At the HSE06 on r2SCAN+rVV10 geometries level, calcium-doped Hf₀.₅Zr₀.₅O₂ in the polar Pca2_1 phase, Ca on 3.12% of cation sites with compensating V_O on 1.56% of O sites ((001) film at +1% biaxial strain, one quasi-random Zr16Hf15CaO63 cell, uniform polarization reversal with the polar and spacer layers swapping roles) (remark: not checked against measurements; may be too low, as this method's own top may lie elsewhere) shows a polarization switching barrier of 16.0 meV per formula unit. At the HSE06-D3(BJ)//r2SCAN+rVV10 level, the reaction [C5H13O2Si]* + Ru(tmm)(CO)3 → [C5H13O2Si]Ru(tmm)(CO)2* + CO (Ru(tmm)(CO)3 = tricarbonyl(trimethylenemethane)ruthenium) at a full inhibitor layer of trimethoxy(propyl)silane (bound by Si(nPr)(OMe)3 + H* → SiC5H13O2* + CH4O; 2.0 per nm²) on native oxide of tungsten, modeled as amorphous WO₃ with 4.1 OH per nm² (1.46 nm² cell) (remark: not checked against measurements; one patch of a glass that a learned potential made) shows an E(adsorbed products) − E(separated reactants) of 0.87 eV and a ΔEr for non-interacting reactants going to non-interacting products of 1.10 eV. According to B2GP-PLYP-D3(BJ)//ωB97X-D3(BJ), the gas-phase dissociative ionization e⁻ + VO(OH) → V(OH)⁺ + O + 2 e⁻ (remark: not checked against measurements) has a 0 K thermochemical threshold energy of 13.38 eV. At the r2SCAN+rVV10 level, Mn_2 cluster on the clean m-HfO₂(1̄11) surface (lowest flat-lying form) shows a shortest Mn-Mn bond length in the cluster of 2.96 Å, a distance to the nearest surface O atom of 2.15 Å, a net Bader charge of the cluster of 0.75 e, a ms of the cluster (Hirshfeld, net) of 0.0 Bohr magnetons and an adhesion energy relative to the free cluster frozen in its supported geometry (positive = bound) of 3.26 eV. According to RPBE, cobalt cluster containing 2 atoms, supported on tantalum(110) (lowest form found, unreacted with the surface) (remark: the same calculation in r2SCAN+rVV10 missed its lab check; its magnetic state differs between methods) has an energy per atom to break the cluster up completely into isolated adatoms on the surface of -0.05 eV, an E_detach (one atom to an isolated adatom) of -0.11 eV, an energy per atom above the bulk-metal reference of 0.03 eV and an Eb = (E_slab + n E_atom − E_cluster/slab)/n of 4.32 eV. At the DFT (r2SCAN) level, AlRu in Pm3̄m (in biaxial tension in (111), equal strains in the plane, free along its normal) (remark: run without spin, though a magnetic state lies lower at the highest stress) shows a minimum acoustic tensor eigenvalue ρv² under 6% biaxial strain of 61.4 GPa and a minimum acoustic tensor eigenvalue ρv² under 8% biaxial strain of 50.2 GPa. According to hybrid DFT (HSE06), BNi₃ in Pnma (r2SCAN structure, axes c < a < b) has an average Fermi velocity of 4.34 ×10⁵ m/s. At the r2SCAN on r2SCAN+rVV10 geometries level, a free-standing (110) film of 8 cation layers cut from polar orthorhombic (Pca21) Hf0.5Zr0.5O2 (polar axis c, Hf and Zr in alternate planes, with 3 × (O replaced by 2 F) on each face per 37 Å² cell) (remark: not checked against measurements; it may have no barrier to the lower form; only metastable) shows a surface energy σ (mean of both faces, relative to the crystal and free HF and H2O at 0 K) of -1.1 J/m^2, an E − E_ref (ref.: bulk monoclinic P21/c with isolated HF and H₂O at 0 K) of -259.5 meV per cation, a total-energy change per oxygen atom of the bare film replaced by 2 F, with uptake of HF and release of H₂O (exothermic if negative) of -2.159 eV and an absolute vacuum-level difference between the two surfaces of 0.00 eV. According to rev-vdW-DF2, a single Pt adatom on a clean TiN(111) slab terminated by Ti (remark: the same calculation in r2SCAN+rVV10 missed its lab check on metal adatoms) has an atomic adsorption energy with respect to the isolated atom (negative means binding) of -7.113 eV. According to r2SCAN-D4//ωB97X-D3(BJ), gaseous Mo(O)Me⁻ (triplet, anion of: methyloxomolybdenum) (remark: the singlet is spin-contaminated, so the true gap is probably about twice this; a ground state's spin is unsure) has a singlet–triplet electronic energy gap (ES − ET) of 0.12 eV. According to PBE0-D3(BJ)//ωB97X-D3(BJ), F-atom loss on electron ionization of gaseous TiFCl₃ (products: TiCl₃⁺ + F + 2 e⁻) (remark: not checked against measurements) has a 0 K thermochemical threshold energy of 14.30 eV. According to RPBE//r2SCAN+rVV10, the reaction Ru(EtCp)(dmpd) → Ru(dmpd)* + EtCp* (Ru(EtCp)(dmpd) = (2,4-dimethylpentadienyl)(ethylcyclopentadienyl)ruthenium) on bare Mo(110) (1.12 nm² cell) (remark: not checked against measurements) has an E(adsorbed products) − E(separated reactants) of -1.16 eV. According to LAK ΔSCF on r2SCAN geometries, an O atom (neighbours Zn at 1.88 Å (which has 4 O), Zn at 2.02 Å (5 O), Zn at 2.06 Å (4 O), In at 2.32 Å (4 O); 3.4 Å from the defect) at an O vacancy (charge 0; the missing O was bonded to 1 In and 3 Zn; nearest metals Zn at 1.7 Å, In at 1.9 Å, Zn at 1.9 Å, Zn at 2.2 Å and Zn at 3.0 Å) in amorphous In-Zn oxide (In:Zn = 1:3) (remark: not checked against measurements; a learned potential made the glass; it may ionize in a larger cell) has an O 1s BE shift vs. mean O BE of the defect-free film of -0.85 eV. At the HSE06 on r2SCAN+rVV10 geometries level, yttrium-doped ZrO₂ in the polar Pca2_1 phase, Y on 6.25% of cation sites with compensating V_O on 1.56% of O sites ((001) film at 0% biaxial strain, one quasi-random Zr30Y2O63 cell, uniform polarization reversal through the tetragonal structure) shows a calculated energy gap (at the transition state) of 5.2 eV. Experiment gives Al3Zr (phase not stated) a work function of 3.31 eV (1400 K, approximate). According to RPBE//rev-vdW-DF2, the Al₃Zr (101) surface in I4/mmm (outer planes as cut: Al/Zr/Al/Al at depths of 0.0/0.5/1.0/1.5 Å, axes: 4.0 × 4.0 × 17.3 Å) (remark: not checked against measurements) has a work function Φ of 4.2 eV. At the HSE06 on r2SCAN geometries level, the 6 Ga atoms in amorphous phase of In-Ga-Zn-O with 10:1:1 cation stoichiometry (defect-free, quenched sample 4) (remark: such values missed their lab check; a learned potential made the glass) shows an average magnitude of the ⁷¹Ga quadrupole coupling constant C_Q over all Ga atoms of 13.3 MHz and a mean absolute ⁷¹Ga quadrupolar coupling constant C_Q over the 5 sites coordinated by 4 O atoms of 13.6 MHz.